Computed values

Within DFT-PBEsol, As3 Ga1 La2 Pd4 [P$\bar{4}$m2] is found to have a density of states N(E) averaged over approximately E$_F$ ± 0.4 eV of 0.468 states/eV per atom.

Within DFT-PBEsol, a neutral Ta vacancy (site 1 of 2) in Ti2CrTa3C6 [C2/m] (24-atom cell) is found to have a density of states N(E) averaged over approximately E$_F$ ± 0.4 eV of 0.365 states/eV per atom, a spin polarization near the Fermi level of 12.04 %, a total spin moment m$_s$ of the cell of 1.443 μB and a largest on-site spin moment of 0.862 μB.

$\mathrm{V_{Ni}}$[0] (next to 4 Fe, 4 Mn and 4 Ni) in Fe3 Mn1 Ni4 [P2/m] (supercell of 32 atoms) was studied in vdW-DF-cx, where its density of states N(E) averaged over approximately E$_F$ ± 0.4 eV equals 0.898 states/eV per atom, its spin polarization near the Fermi level equals -35.49 %, its total spin moment m$_s$ of the cell equals 55.81 μB and its largest on-site spin moment equals 3.275 μB.

A neutral Hf vacancy in HfTa3C4 [I4/mmm] (32-atom cell) was studied in r2SCAN+SOC, where its density of states N(E) averaged over approximately E$_F$ ± 0.4 eV equals 0.233 states/eV per atom.

Co2 Ge4 Ti1 Zr2 [Cm] was studied in r2SCAN+rVV10, where its density of states N(E) averaged over approximately E$_F$ ± 0.4 eV equals 0.601 states/eV per atom.

Within DFT-HSE06, $\mathrm{Pb_{Zr}}$ in Ga1 N1 Zr2 [P6$_3$/mmc] (1 out of 16) is found to have a density of states N(E) averaged over approximately E$_F$ ± 0.4 eV of 0.322 states/eV per atom.

Within HSE03, Nb1 Te4 Zr1 [C2/m] is found to have a density of states N(E) averaged over approximately E$_F$ ± 0.4 eV of 0.476 states/eV per atom.

Within TPSS, $\mathrm{V_{B}}$[0] in B6 Nb1 Ta2 [P$\bar{3}$1m] (supercell of 27 atoms) is found to have a density of states N(E) averaged over approximately E$_F$ ± 0.4 eV of 0.270 states/eV per atom.

Al3 Cu2 Ir2 Ni1 [Cmm2] was studied in r2SCAN+rVV10, where its density of states N(E) averaged over approximately E$_F$ ± 0.4 eV equals 0.486 states/eV per atom.

$\mathrm{V_{Mg}}$[0] in Co1 Ge1 Mg1 Ru1 [F$\bar{4}$3m] (supercell of 32 atoms) was studied in HISS, where its density of states N(E) averaged over approximately E$_F$ ± 0.4 eV equals 0.315 states/eV per atom.

Within DFT-r2SCAN, $\mathrm{V_{Nb}}$[0] (site 3 of 4) in Mo1 Nb7 [P4/mmm] (supercell of 32 atoms) is found to have a density of states N(E) averaged over approximately E$_F$ ± 0.4 eV of 1.174 states/eV per atom.

$\mathrm{V_{Ta}}$[0] (site 2 of 2) in Co12 Nb1 Ta3 [P$\bar{6}$m2] (supercell of 48 atoms) was studied in DFT-PBEsol, where its density of states N(E) averaged over approximately E$_F$ ± 0.4 eV equals 1.247 states/eV per atom, its spin polarization near the Fermi level equals -6.41 %, its total spin moment m$_s$ of the cell equals 7.539 μB and its largest on-site spin moment equals 0.903 μB.

$\mathrm{Ge_{Si}}$ (next to 9 Si, 4 Ti and 1 W) in Si8 Ti3 W1 [C222] (1 out of 16) was studied in DFT-r2SCAN, where its density of states N(E) averaged over approximately E$_F$ ± 0.4 eV equals 0.324 states/eV per atom.

Within DFT-HSE06, $\mathrm{Fe_{V}}$ (site 4 of 4) in Ru1 V15 [Pm$\bar{3}$m] (1 out of 30) is found to have a density of states N(E) averaged over approximately E$_F$ ± 0.4 eV of 1.039 states/eV per atom.

Al4 C5 Ta2 [C2/m] was studied in DFT-PBEsol, where its density of states N(E) averaged over approximately E$_F$ ± 0.4 eV equals 0.155 states/eV per atom.

Within DFT-HSE06, CaMg8Rh4 [C2/m] is found to have a density of states N(E) averaged over approximately E$_F$ ± 0.4 eV of 0.331 states/eV per atom.

Within SCAN, VRuCoNi [Pmmm] (remark: doubtful) is found to have a density of states N(E) averaged over approximately E$_F$ ± 0.4 eV of 0.640 states/eV per atom, a spin polarization near the Fermi level of -14.78 % and a largest on-site spin moment of 1.635 μB.

Within DFT-PBEsol, Cd3Y3Au2Ag [P-62m] is found to have a density of states N(E) averaged over approximately E$_F$ ± 0.4 eV of 0.656 states/eV per atom and a frequency of the highest optical mode at Γ in the computed cell of 166.9 cm⁻¹.

Ta substituting for Ca in CaIrB [C2/m] (1 in 12) was studied in DFT-PBEsol, where its density of states N(E) averaged over approximately E$_F$ ± 0.4 eV equals 0.336 states/eV per atom.

Within DFT-HSE06, Zn substituting for Co in CoNiCu2 [P-6m2] (25% Zn) is found to have a density of states N(E) averaged over approximately E$_F$ ± 0.4 eV of 0.253 states/eV per atom, a spin polarization near the Fermi level of -9.23 %, a total spin moment m$_s$ of the cell of 9.532 μB and a largest on-site spin moment of 2.132 μB.

Cu1 Pd2 Sc1 [Fmmm] was studied in DFT-r2SCAN, where its density of states N(E) averaged over approximately E$_F$ ± 0.4 eV equals 0.310 states/eV per atom.

Ge11 Sn1 [Pm] was studied in MS-PBEl, where its density of states N(E) averaged over approximately E$_F$ ± 0.4 eV equals 0.048 states/eV per atom.

Within DFT-r2SCAN, $\mathrm{V_{Al}}$[0] (5-fold site) in Al4 La1 [I4/mmm] (supercell of 25 atoms) is found to have a density of states N(E) averaged over approximately E$_F$ ± 0.4 eV of 0.425 states/eV per atom.

Within rMS-RPBEl, $\mathrm{H_{i}}$[0] in Pt12 Sc1 Sn3 [P4/mmm] (supercell of 32 atoms) is found to have a density of states N(E) averaged over approximately E$_F$ ± 0.4 eV of 0.358 states/eV per atom.

$\mathrm{Sc_{Cu}}$[0] in Cu4 P2 Sc1 [P4$_2$/mnm] (supercell of 28 atoms) was studied in DFT-HSE06, where its density of states N(E) averaged over approximately E$_F$ ± 0.4 eV equals 0.200 states/eV per atom.

Within DFT-PBEsol, $\mathrm{Cu_{Si}}$ in gupeiite (Fe$_3$Si) (doped with 25% copper) is found to have a density of states N(E) averaged over approximately E$_F$ ± 0.4 eV of 0.963 states/eV per atom, a spin polarization near the Fermi level of -2.70 %, a total spin moment m$_s$ of the cell of 21.75 μB and a largest on-site spin moment of 2.477 μB.

Within r2SCAN+SOC, a neutral Mo vacancy (next to 3 S and 3 Se) in TaMoS3Se [P3m1] (36-atom cell) is found to have a density of states N(E) averaged over approximately E$_F$ ± 0.4 eV of 0.485 states/eV per atom.

Within DFT-r2SCAN, Au1 Pd1 Pt4 [P4/mmm] is found to have a density of states N(E) averaged over approximately E$_F$ ± 0.4 eV of 1.255 states/eV per atom.

$\mathrm{V_{Mg}}$[0] (site 2 of 2) in Hf2 Mg3 N6 Ta1 [C2/m] (supercell of 36 atoms) was studied in DFT-HSE06, where its density of states N(E) averaged over approximately E$_F$ ± 0.4 eV equals 0.080 states/eV per atom.

$\mathrm{Sc_{Ta}}$ (site 2 of 2) in C4 Mo1 Ta4 V1 [P$\bar{1}$] (1 out of 12) was studied in DFT-PBEsol, where its density of states N(E) averaged over approximately E$_F$ ± 0.4 eV equals 0.500 states/eV per atom.

Ti substituting for Zr in Zr6PtPd [Pm-3] (1 in 24) was studied in OFR2, where its density of states N(E) averaged over approximately E$_F$ ± 0.4 eV equals 1.133 states/eV per atom.

Ni2AuCuN [P4/mmm] was studied in LAK, where its density of states N(E) averaged over approximately E$_F$ ± 0.4 eV equals 0.549 states/eV per atom.